A Zn atom (bonded to 4 O; 3.00 Å from the defect) at an O vacancy (charge +2; the missing O was bonded to 3 In and 1 Ga; nearest metals In at 1.7 Å, Ga at 2.5 Å, In at 2.5 Å, In at 2.6 Å and Zn at 3.0 Å) in a-InGaZnO₄ at a low density of 5.53 g/cm³ was studied in HSE06 on r2SCAN geometries (remark: such values missed their lab check; a learned potential made the glass; includes a lasting rearrangement of the glass), where its quadrupole coupling C_Q of ⁶⁷Zn equals -19.9 MHz.

the reaction MoCl₅* + H* → MoCl₄* + HCl* on Si-terminated tetragonal MoSi₂(112) was studied in harmonic transition-state theory on rev-vdW-DF2 (remark: this method missed its lab check on barriers; only an estimate, as no saddle converged), where its log10 of the forward rate constant in s⁻¹ (200 °C, per site at unit coverages) equals -6.1, its log10 of the forward rate constant in s⁻¹ (300 °C, per site at unit coverages) equals -2.6, its log10 of the forward rate constant in s⁻¹ (400 °C, per site at unit coverages) equals -0.1 and its log10 of the backward rate constant in s⁻¹ (300 °C, per site at unit coverages) equals 5.8.

O_i in a-In-Zn-O (In:Zn = 1:3) (at a site where it rests at charge 0 as a peroxide ion, with O bonded to Zn at 2.07 Å, In at 2.28 Å, In at 2.41 Å, and O bonded to Zn at 2.05 Å, Zn at 2.10 Å, In at 2.22 Å) was studied in HISS (remark: a learned potential made the glass; not checked against measurements, and a related check on crystals missed; one site in one model; includes a lasting rearrangement of the glass), where its transition level below conduction band (0/-2) equals 1.23 eV and its transition level above valence band (0/-2) equals 1.63 eV.

the CFBr₂⁻ + Br dissociation channel of isolated CFBr₃⁻ was studied in ωB97M-V//ωB97X-D3(BJ) (remark: not checked against measurements), where its dissociation energy at 0 K equals 1.46 eV.

interstitial H in amorphous In-Ga-Zn oxide (In:Ga:Zn = 10:1:1) (mean over samples) was studied in HSE06 (relaxed in HSE06) + transition-state theory with r2SCAN prefactors (remark: a learned potential made the glass; the activation energy is too high, to judge by measurements), where its activation energy of the defect's diffusivity (charge +1, 100 to 400 °C) equals 1.43 eV.

(cyclopentadienyl)tris(dimethylamido)hafnium adsorbed on a full inhibitor layer of ethanethiol (bound by EtSH + OH* → C2H5S* + H2O; 3.3 per nm²) on non-crystalline HfO₂ with 6.7 surface OH groups per square nanometer (surface cell area 1.19 nm², p = 10 Pa) was studied in transition-state theory on ωB97M-V//r2SCAN+rVV10 (remark: not checked against measurements; one patch of a glass that a learned potential made; with estimated vibrations), where its log10 of the equilibrium fractional coverage by the intact molecule, ignoring reactions (250 °C) equals -6.1.

Within ωB97M-V//r2SCAN+rVV10, the reaction EtSH → SEt* + H* (by S-H scission, opening one of the surface's Si-O bonds; EtSH = ethanethiol) on amorphous SiO2 with 4.1 OH per nm² (1.45 nm² cell) (remark: not checked against measurements; one patch of a glass that a learned potential made; the slab has a lower form) is found to have a reaction energy (from the separated reactants to the adsorbed products) of 0.02 eV.

substitutional Ge at the Ir site 0.6 Å below the Si-terminated IrSi(011) surface (lattice parameters b < a < c, Ge moves off the lattice site on relaxation) was studied in BEEF-vdW on rescaled rev-vdW-DF2 geometries (remark: the same calculation in rev-vdW-DF2 missed its lab check on pure metals; metastable, as the impurity lies lower away from the site; reference state: a whole plane shifted sideways, so it may depend on the slab's size), where its segregation energy (from the like site 3.5 Å deep, negative if this site is favored) equals -1.26 eV.

Within LAK on r2SCAN geometries, an O atom (neighbours Ga at 1.84 Å (which has 4 O), In at 2.13 Å (6 O), In at 2.27 Å (6 O); 3.88 Å from the defect) at an O vacancy holding one H (charge +1; as H on metal; the missing O was bonded to 1 In, 1 Ga and 1 Zn; nearest metals Ga at 1.8 Å, Zn at 2.0 Å, In at 2.5 Å, Zn at 3.3 Å and In at 3.8 Å) in amorphous InGaZnO_x (In/Ga/Zn molar ratio 5/1/6) (remark: such values missed their lab check; a learned potential made the glass) is found to have a quadrupole coupling C_Q of ¹⁷O of 4.22 MHz and a field-gradient asymmetry η of 0.55.

The etch step (*Si)2(*SiH)GeH + HCl(g) → (*Si)(*SiH)GeHCl + *SiH (HCl breaking the Ge-Si back bond) on Si₀.₅Ge₀.₅(100) (2×1) reconstruction with one H on each atom of the dimers (bonded neighbors of one Ge in the initial state: H (1.54 Å), Si (2.40 Å), Si (2.41 Å), Si (2.44 Å), lateral cell area 1.22 nm²) was studied in r2SCAN+rVV10 (remark: not checked against measurements; one random arrangement of the alloy; other bonds change too), where its reaction energy (from the separated reactants to the product) equals 1.61 eV.

a near-interface Si dangling bond with three C back-bonds at SiO₂ on both polar faces of 4H-SiC, in model 3 (0.6 Å into the 4H-SiC from interface 1, the Si face, (0001), of 4H-SiC against SiO2, total charge 0, reaction: Si• + H2 → Si-H + H) was studied in RPBE (remark: one path at one site in one model; the released atom ends up bonded, not free; the reactants have a lower arrangement; the same calculation in HSE06 missed its lab check), where its energy of the initial state relative to the neutral dangling bond alone and H2 in the gas equals 0.57 eV.

Within optB88-vdW//rev-vdW-DF2, the reaction Ti(CH3NCH2)(N(CH3)2)2(Cp)* → Ti(N(CH3)2)2(Cp)* + CH3NCH2* on N/Ti-terminated TiN(100) (remark: this method puts whole depositions too far uphill) is found to have a reaction energy (each species adsorbed separately) of -0.22 eV.

the gas-phase dissociation Ir(Me-amd)(CO)2⁻ → Ir(Me-amd)(CO)⁻ (rearranged) + CO (Me-amd: N,N'-dimethylacetamidinato) was studied in ωB97M-V//ωB97X-D3(BJ) (remark: not checked against measurements), where its dissociation energy at 0 K equals 1.43 eV.

Within r2SCAN+rVV10, the reaction P=O + H2O → P(OH)-OH of one molecule with one P=O bond in phosphosilicate glass (PSG) with P:Si = 1:8 (Si₃₂P₄O₇₄ model) (at one 1.45 Å bond picked for a low transition state and for a low product, with the attacked P bonded to 4 O, and the double bond's O to 1 P) (remark: this method missed its lab check on reaction energies; the glass is a bond-switching model) is found to have a free energy of reaction (each gas at 1 bar, 25 °C) of 0.44 eV, a free energy of reaction (each gas at 1 bar, 400 °C) of 1.09 eV and a free energy of reaction (each gas at 1 bar, 900 °C) of 1.91 eV.

La-substituted wurtzite AlN (33.3% cation-site substitution) ((0001) layer biaxially strained by +2%, one quasi-random Al₃₂La₁₆N₄₈ structure, one polar domain) was studied in DFT (LDA) (remark: the same calculation in r2SCAN+rVV10 missed its lab check), where its piezoelectric constant d33,f of a clamped film (along its normal) equals 6.97 pm/V.

the gas-phase reaction CH3Cl → CH3 + Cl was studied in PBE0-D3(BJ), where its bond dissociation enthalpy at 298 K equals 348.9 kJ/mol and its reaction entropy at 298 K and 1 bar equals 126 J/(mol K).

Within LAK on r2SCAN geometries, an O atom (bonded to 1 In, 1 Ga and 1 Zn at 1.80 to 2.05 Å) in amorphous InGaZnO_x (In/Ga/Zn molar ratio 4/2/3) (no defects, quench #5) (remark: such values missed their lab check; a learned potential made the glass) is found to have a quadrupole coupling C_Q of ¹⁷O of 3.17 MHz.

A Ga atom (bonded to 4 O; 2.82 Å from the defect) at interstitial H (charge -1; as a hydroxyl; nearest metals Ga at 2.4 Å, In at 2.6 Å, In at 2.7 Å, Ga at 2.8 Å and Ga at 2.9 Å) in amorphous In-Ga oxide (In:Ga = 1:1) was studied in HSE06 on r2SCAN geometries (remark: such values missed their lab check; a learned potential made the glass; the structure isn't a minimum in HSE06; metals trap two of the electrons, and in HSE06 such forms are almost never as stable as charge +1; includes a lasting rearrangement of the glass), where its quadrupole coupling C_Q of ⁷¹Ga equals 12.6 MHz.

Within transition-state theory on r2SCAN+rVV10, aniline adsorbed on bare platinum(111) (surface cell area 1.07 nm², p = 10 Pa) (remark: its electronic state is in doubt) is found to have a log10 of the equilibrium fractional coverage by the intact molecule, ignoring reactions (250 °C) of 0.0.

The reaction [C6H17NSi2]H* + Hf(NMe2)4 → [C6H17NSi2]Hf(NMe2)3* + HNMe2 (Hf(NMe2)4 = tetrakis(dimethylamido)hafnium) at a full inhibitor layer of hexamethyldisilazane (bound by SiMe3(NHSiMe3) → Si2C6H18N* + ½ H2; 1.9 per nm²) on bare Ru(0001) (1.57 nm² cell, gas at 10 Pa) was studied in transition-state theory on optB88-vdW//r2SCAN+rVV10 (remark: not checked against measurements; other bonds change too; with estimated vibrations), where its Arrhenius activation energy of the reaction from the adsorbed state (250 °C) equals 0.38 eV, its log10 of the rate constant of the reaction from the adsorbed state in s⁻¹ (250 °C) equals 4.9, its log10 of the reverse rate constant in s⁻¹ (250 °C) equals 4.4, its Arrhenius activation energy of desorption of the gaseous product (250 °C) equals 0.91 eV, its log10 of the rate constant of desorption of the gaseous product in s⁻¹ (250 °C) equals 9.3 and its log10 of the reaction probability per collision (250 °C) equals -7.3.

the antimony–iodine neutral-atom pair in isolation (different orbitals for different spins, lowest state found) was studied in scalar-relativistic r2SCAN (remark: spin-contaminated, so the true ground state's may differ), where its net number of unpaired spins (0.8 Å apart) equals 2.

Within transition-state theory with Eckart tunneling on r2SCAN-D4//ωB97X-D3(BJ), the gas-phase protolysis Si(CH3)3(N(CH3)2) + HI → SiI(CH3)3 + HN(CH3)2 (remark: the same calculation in ωB97M-V missed its lab check on rates; overstated, as the saddle lies below the reactants) is found to have a log10 of the rate constant in cm³ molecule⁻¹ s⁻¹ (100 °C, high-pressure limit) of -16.3, a log10 of the rate constant in cm³ molecule⁻¹ s⁻¹ (200 °C, high-pressure limit) of -15.9, a log10 of the rate constant in cm³ molecule⁻¹ s⁻¹ (300 °C, high-pressure limit) of -15.7 and a log10 of the rate constant in cm³ molecule⁻¹ s⁻¹ (400 °C, high-pressure limit) of -15.5.

Substitutional gold next to substitutional carbon in diamond cubic elemental silicon (Fd3̄m) (charge -1, spin 1, about C3v symmetry, nucleus: Si with 4 Si at 2.35 to 2.38 Å, 5.51 Å from the atom with the most spin, mean of 3 alike) was studied in DFT-HSE06 (remark: the isotropic part lacks core polarization), where its isotropic ²⁹Si hyperfine coupling a equals -4.51 MHz and its axial ²⁹Si hyperfine coupling b (A∥ = a + 2b) equals -0.50 MHz.

a 6-atom Ir cluster on Ir(111) (unreacted with the surface) was studied in DFT-PBEsol (remark: the same calculation in r2SCAN+rVV10 missed its lab check), where its energy of the heaped or upright form less the flat-lying form equals 1.07 eV.

CH₃CH(CH₃)NCHCHNC(CH₂)CH₃ on the Al/Co-terminated (110) surface of CoAl was studied in rev-vdW-DF2, where its shortest bond from adsorbate C to surface Co equals 2.01 Å, its shortest bond from adsorbate C to surface Al equals 2.37 Å, its shortest bond from adsorbate H to surface Co equals 1.73 Å, its shortest bond from adsorbate N to surface Al equals 1.92 Å, its shortest bond from adsorbate N to surface Co equals 2.01 Å and its C-H bond length within the adsorbate equals 1.18 Å.

The reaction HfCl4 → HfCl3* + Cl* at a full inhibitor layer of 1,3-diisopropylimidazol-2-ylidene (bound by IiPr → C9H15N2* + ½ H2; 1.3 per nm²) on bare W(110) (1.48 nm² cell, gas at 10 Pa) was studied in transition-state theory on optB88-vdW//r2SCAN+rVV10 (remark: not checked against measurements; the product can fall back, so it assumes a further step that takes 1 s; with estimated vibrations), where its log10 of the net rate per site in s⁻¹, ignoring competing reactions (150 °C) equals 1.6, its log10 of the net rate per site in s⁻¹, ignoring competing reactions (250 °C) equals 1.4 and its log10 of the net rate per site in s⁻¹, ignoring competing reactions (350 °C) equals 1.2.

Within transition-state theory with Eckart tunneling on PW6B95-D3(BJ)//ωB97X-D3(BJ), the gas-phase reaction Hf(CH3O)3Cp + SiH(NH2)3 → HfH(CH3O)2Cp + Si(NH2)3(OCH3) (second reactant: a molecular model of a hydride on nitride; surface modeled: silicon nitride) (remark: not checked against measurements; another of the model's groups binds in the highest saddle, which may lie too low; overstated, as the saddle lies below the reactants) is found to have a log10 of the rate constant in cm³ molecule⁻¹ s⁻¹ (100 °C, high-pressure limit) of -16.8, a log10 of the rate constant in cm³ molecule⁻¹ s⁻¹ (200 °C, high-pressure limit) of -17.0, a log10 of the rate constant in cm³ molecule⁻¹ s⁻¹ (300 °C, high-pressure limit) of -17.0 and a log10 of the rate constant in cm³ molecule⁻¹ s⁻¹ (400 °C, high-pressure limit) of -17.0.

Within ωB97M-V/C-PCM//B3LYP-D4, HF-assisted hydrolysis of the Si–N bond in the silicon nitride cluster model Si(OH)₃-NHSiH₃ in aqueous solution (with 3 extra explicit water molecules and 1 M etchant, via an associative route) (remark: this method missed its lab check; ωB97M-V's Si-N barriers are far below those from measured etch rates) is found to have a Gibbs energy barrier at 25 °C (largest rise from the reactants or any minimum reached first, even off the path) of 56.4 kJ/mol and a log10 of the Eyring rate per bond in s⁻¹ (25 °C, 1 mol/L of etchant) of 2.9.

interstitial C at the Σ23 (5 1̄4 3)/(5̄ 1̄3 6) asymmetric GB of bcc Mo, θ = 40.5° (site at rank 3 of 82 in descending stability according to a machine-learned interatomic potential, solute atoms per area 0.66 nm⁻²) was studied in r2SCAN + Landauer transport (remark: this method missed its lab check on pure metals' clean boundaries), where its specific resistance added to the clean boundary's equals 0.038 fΩ m², its specific resistance equals 0.966 fΩ m², its mean electron reflection probability (incident from the (5 -14 3) grain) equals 54.4 %, its mean electron reflection probability (incident from the (-5 -13 6) grain) equals 53.7 % and its Landauer conductance per area equals 0.5596 ×10¹⁵ S/m².

the gas-phase reaction SiCp(NMe2)3 → Si(NMe2)3 + Cp was studied in CCSD(T)//PBE0-D3(BJ) (remark: not checked against measurements), where its bond dissociation enthalpy at 298 K equals 322.8 kJ/mol.

A Zn atom (bonded to 4 O; 3.76 Å from the defect) at interstitial H (charge +1; as a hydroxyl; nearest metals Ga at 2.5 Å, In at 2.6 Å, Zn at 2.7 Å, Ga at 2.9 Å and Ga at 3.3 Å) in amorphous InGaZnO_x (In/Ga/Zn molar ratio 1/3/2) was studied in DFT-r2SCAN (remark: not checked against measurements; a learned potential made the glass; without the cell's charged background, about 0.2 eV higher per unit of positive charge; with the core hole its sign may differ), where its initial-state Zn 1s binding-energy shift (relative to its element's mean in the defect-free film) equals -0.13 eV and its initial-state Zn 1s binding-energy shift (relative to the same atom without the defect) equals 0.10 eV.

Within rev-vdW-DF2//r2SCAN+rVV10, the etch step (*Ge)GeBr3 → *GeBr + GeBr2(g) (GeBr2 leaving; once the site has reacted with 2 Br2) on bromine-passivated Ge(100)-2×1 surface with one bromine atom on each dimer atom (simulation cell of 1.28 nm²) (remark: r2SCAN+rVV10 missed its lab check on barriers; includes the strain of a crowded layer; may include the relief of strain in an etched pit; other bonds change too) is found to have a reverse barrier (from the adsorbed products) of 0.91 eV.